DFT results

compound  space group  case  theory  magnetic moment per atom [μB per atom]
Fe2PtNi5  Cmmm  +1% biaxial strain in the (001) plane  GGA-PBEsol  1.2